According to PBEsol0, Cd1 Mg1 Te5 Zn3 (space group Imm2, #44) has a calculated band-gap energy of 2.70 eV.
According to r2SCAN, Cd1 Ge1 S4 Sn1 Zn1 (space group Pm, #6) has an electron effective mass m* of 0.57 m_e.
According to HSE06, Mg5 O6 Zn1 (space group P4/mmm, #123) (under an applied pressure of 3 GPa) has a calculated minimum direct energy gap of 5.694 eV.
According to r2SCAN, MgTl2SiTe4 (space group I-42m) has an electron effective mass m* of 0.42 m_e.
In the lab, Cu (Fm-3m) shows a shear modulus of 48.3 GPa (293 K, 99.9% purity) and a longitudinal speed of sound of 5.01 km/s (298 K). In the lab, Cu (phase not stated) shows a Young's modulus of 117 GPa (polycrystal, 75 K, 99.98% Cu) and a Poisson's ratio of 0.336 (73 K, annealed). At the PBEsol level, dhcp copper shows a mean density of states in a window of roughly ±0.2 eV centred on EF of 0.307 states/eV per atom, a modulus of rigidity (Hill average) of 57.09 GPa, a VRH Young's modulus of 153.7 GPa, an energy relative to fcc of 3.00 meV per atom, a Poisson's ratio (Hill) of 0.346 and an aggregate compressional wave velocity VP of 5.103 km/s.
At the r²SCAN+SOC level, Zn2Hg4Se5Te (space group P3m1) (+1% biaxial strain in the (10-10) plane) shows a strain energy per atom of 1.345 meV per atom and an average in-plane stress (σxx + σyy)/2 (tensile > 0) of 0.771 GPa.
According to PBEsol, Ba1 Ga1 Pt1 (space group P-6m2, #187) has a softest optical mode frequency at q = 0 (negative if unstable) of 63.85 cm⁻¹, an e-ph resistivity at 300 K (I ∥ ab) of 32.78 μΩ·cm, a phonon-limited electrical resistivity ρc at 300 K of 57.24 μΩ·cm, an e-ph coupling constant of 0.595 and an electronic mean free path at T = 300 K of 4.417 nm.
At the optB86b-vdW level, Ge3 Y1 (space group Cmcm, #63) shows a mean density of states in a window of roughly ±0.2 eV centred on EF of 0.313 states/eV per atom.